DFT results

CoPtSi₂ (Pmc2₁), +1.12% shear strain between [100] and [010] by DFT (PBEsol) → mean nearest-neighbour distance 2.289 Å, min. Co–1NN distance 2.256 Å, maximum first-shell bond length around cobalt 2.854 Å
In₅PAs₄ (I-4m2), +4.5% biaxial strain in the (001) plane, other dimensions held by DFT (PBE) → mean nearest-neighbour distance 2.735 Å, min. In–1NN distance 2.694 Å, maximum first-shell bond length around indium 2.754 Å
GeSb₂Te₄, 2D slab, +1% uniaxial strain in its plane, at right angles to a shortest lattice vector by DFT (r2SCAN) → mean nearest-neighbour distance 2.971 Å, separation of the outermost nuclei along the surface normal 11.10 Å, min. Te–1NN distance 2.817 Å, maximum first-shell bond length around tellurium 3.334 Å, in-plane lateral strain -0.237 %
CuFeSe₂ (P-42m), +3% biaxial strain in the (001) plane, other dimensions held by DFT (PBEsol) → mean nearest-neighbour distance 2.389 Å, min. Cu–1NN distance 2.428 Å, maximum first-shell bond length around copper 2.753 Å
InGa2N3 (P3m1), +6.75% shear strain between [11-20] and [0001] by DFT (PBEsol) → mean nearest-neighbour distance 1.981 Å, min. N–1NN distance 1.923 Å, maximum first-shell bond length around nitrogen 2.178 Å
AlInN₂ (Cmmm), on the lattice of ScInN2 by DFT (PBEsol) → mean nearest-neighbour distance 2.198 Å, mean bond length between the Al site and its 6 nearest neighbours 2.219 Å
CaSnO2, sheet, -1.6% biaxial strain in its plane by DFT (PBE) → mean nearest-neighbour distance 2.154 Å, separation of the outermost nuclei along the surface normal 2.015 Å, min. Sn–1NN distance 2.112 Å, maximum first-shell bond length around tin 2.308 Å
Mg₂CdHg₂Te₅ (I-4m2), +3% biaxial strain in the (110) plane, other dimensions held by DFT-LDA → mean nearest-neighbour distance 2.831 Å, min. Hg–1NN distance 2.844 Å, maximum first-shell bond length around mercury 2.847 Å
Ba2CaOsO6 (Fm-3m), +2.25% biaxial strain in the (111) plane, other dimensions held by DFT (PBEsol) → mean nearest-neighbour distance 2.176 Å
V₂O₅ (I4/mmm), on the lattice of Ta2O5 by DFT (PBEsol) → mean nearest-neighbour distance 1.900 Å, mean bond length between the V site and its 5 nearest neighbours 1.910 Å
Ti₂Rh (I4/mcm), on the lattice of Zr2Rh by DFT (r2SCAN) → mean nearest-neighbour distance 2.766 Å, mean bond length between the Ti site and its 15 nearest neighbours 3.254 Å
EuPbTi2O6 (I-42m), on the lattice of BaEuTi2O6 by DFT-LDA → mean nearest-neighbour distance 2.076 Å, mean bond length between the Pb site and its 12 nearest neighbours 2.755 Å
KNbO₃ (P4mm), -2.25% uniaxial strain along [110], other dimensions held by DFT (r2SCAN) → mean nearest-neighbour distance 2.078 Å, min. K–1NN distance 2.751 Å, maximum first-shell bond length around potassium 2.932 Å
GeSi₂N₄ (Pm), +1.6% biaxial strain in the (001) plane, other dimensions held by DFT (PBE) → mean nearest-neighbour distance 1.779 Å, min. Si–1NN distance 1.737 Å, maximum first-shell bond length around silicon 1.808 Å
W₂MoGeSi₅ (Cm), +1.5% biaxial strain in the (001) plane, other dimensions held by DFT (PBE) → mean nearest-neighbour distance 2.626 Å, min. Si–1NN distance 2.602 Å, maximum first-shell bond length around silicon 2.744 Å
Al₁₃Os₄ (C2/m), +3.6% shear strain between [001] and [010] by DFT (PBEsol) → mean nearest-neighbour distance 2.538 Å, min. Al–1NN distance 2.466 Å, maximum first-shell bond length around aluminum 3.314 Å